Computed values

We ran ωB97M-V without VV10//ωB97X-D3(BJ) on gaseous HfF3(NH2) (name: amidotrifluorohafnium) (remark: not checked against measurements) and found that its isotropic static electronic polarizability is 6.69 Å^3.